First-principles data

formula	symmetry	method	cell volume per atom [Å^3/atom]
orthorhombic Ge1 In4 S3	Pmmn	r2SCAN+rVV10	25